| crystal | space group | system | functional | calculated electronic band gap [eV] |
|---|---|---|---|---|
| K3TiMn2P3S | Cm, No. 8 | - | HSE06 hybrid DFT | 1.60 |
| SrPb3YbSnTe6 | P3m1, No. 156 | - | r²SCAN+rVV10 | 0.11 |
| In2Sn2S5 | Pmc2_1, No. 26 | - | r²SCAN+rVV10 | 0.55 |
| YSiBO5 | C2/c, No. 15 | - | r2SCAN meta-GGA | 6.45 |
| YAlO3 | Pnma, No. 62 | - | r2SCAN meta-GGA | 6.26 |
| KFe3O5 | R3, No. 146 | - | r²SCAN+U | 2.73 |
| HfSi2O6 | C2/c, No. 15 | - | HSE06 hybrid DFT | 7.44 |
| PbTiO4 | Pca2_1, No. 29 | - | r²SCAN+rVV10 | 0.35 |
| ScSiTe3 | R-3 | - | HSE06 hybrid DFT | 1.32 |
| Mn3MoO6 | R-3 | - | HSE06 hybrid DFT | 1.64 |
| Mn3MoN4 | C2/m, No. 12 | - | r2SCAN meta-GGA | 0.00 |
| Mg3Al3N5 | P21/c | start: r²SCAN | GW (G₀W₀@r²SCAN) | 4.02 |
| BaLa2Ge5 | Fdd2, No. 43 | - | HSE06 hybrid DFT | 0.00 |
| Zn2As2O7 | C2/m, No. 12 | - | r2SCAN meta-GGA | 2.81 |
| Co5Al4Si | P4/mmm | - | r2SCAN meta-GGA | 0.00 |
| Ba2GeSiP4 | P21/m | - | r2SCAN meta-GGA | 0.29 |
| Cs4Cd2GaVSe8 | C2, No. 5 | - | HSE06 hybrid DFT | 1.95 |
| SrCaAgF5 | P21/c | - | r2SCAN meta-GGA | 3.37 |
| Mg5Mo2O8 | P-3 | - | r²SCAN+U | 3.33 |
| alpha-MgSO4 | - | - | r²SCAN+rVV10 | 6.60 |
| TcAs4 | Cc, No. 9 | - | HSE06 hybrid DFT | 1.00 |
| Rb8Ba6Lu6PdTe7O42 | R-3 | - | r2SCAN meta-GGA | 0.64 |
| ordered ScTe0.5Se0.5 | R3m, No. 160 | - | r2SCAN meta-GGA | 0.00 |
| Li3SbS4 | Pmn21 | - | r²SCANh | 3.36 |